| Compound | Symmetry | Functional | Result |
|---|---|---|---|
| C7H5Cl2FN2O3 | P-1 | r²SCAN+SOC | valence-band spin splitting 0.00 meV; valence-band linear Rashba/Dresselhaus spin-splitting coefficient 0.00 eV Å; CB spin splitting 0.00 meV; conduction-band spin-splitting constant α 0.00 eV Å |
| ZnFe(O2)F5 | Imma | r²SCAN+U | electron effective mass m* 31.00 m₀ |
| U3Fe2C5 | I4/mmm | r2SCAN | perceptual lightness L* 75; a* coordinate in CIELAB color space 1; b* (CIELAB color) 4; C* 4 |
| K3Hg11 | Immm | r2SCAN | wavelength of the reflectance dip 570 nm; reflectance at the local minimum of the reflection spectrum 44 % |